Crystal, Symmetry, System, Theory, Remark, Result, expt.
K4BeP2, R-3m, -, r2SCAN, -, a 5.568 Å; cell length c 25.17 Å, "a = 5.588, c = 25.132 Å"
ScFeSi, -, "(100) film, about 10 Å thick (on the ordered crystal's own axes), with Ni for the outermost Fe", r2SCAN, doubtful, E_vac − EF 4.1 eV, -
A15 Ti3Ir, Pm-3n, "Re replacing Ti (Re_Ti), substituted fraction x = 1/24", LDA, doubtful: it includes the strain energy of another functional's geometry, substitution energy -0.4 eV, -
Zr3MoC2N2, Cm, -, rev-vdW-DF2, -, computed E_gap 0.0 eV, -
calcium metavanadate, C2/m, "Sn replacing vanadium (Sn_V), substituted fraction x = 1/6", PBEsol, -, computed largest energy gap near the Fermi level 2.517 eV; computed HOMO-LUMO gap 0.075 eV, -
SrIrZn2, R3m, "La replacing Sr (La_Sr), substituted fraction x = 1/8", BEEF-vdW, doubtful: it includes the strain energy of another functional's geometry, substitution energy -0.6 eV, -
Ba4CaAl5Sn, P-6m2, "neutral Al-site vacancy (V_Al) (3-fold site), 33-atom supercell", BEEF-vdW, "doubtful: the average over energy may be far from the value at the Fermi level itself, and can even change the other way", "near-Fermi-level density of states (DOS, window half-width ≈ 0.4 eV) 0.421 states/eV per atom", -
InGa4AlSb6, Cm, -, HSE06, -, minimum distance between any two atoms 2.641 Å, -
Li2RaGeSe4, I-42m, "neutral Ra vacancy, 32-atom cell", MS-PBEl, doubtful, net spin magnetic moment per cell 1.926 μB, -
Ni3AgCoCuSn2, Pm, -, PBEsol+DMFT, -, maximum dynamically screened moment of a d shell in the paramagnetic state 0.536 μB; max. d-shell μ_inst 1.473 μB; quasiparticle mass enhancement factor m*/mb 1.621, -
Ca2YAu3, Cmmm, "(010) surface, 15.2 Å film", r2SCAN, -, mean nearest-neighbour distance 3.027 Å; z_max − z_min of the slab's atomic positions 12.85 Å; minimum distance between any two atoms 2.918 Å, -
cesium tribromide, Pnma, "(010) surface plane, t_film = 13.1 Å", r2SCAN, -, E_surf 0.1 J m⁻², -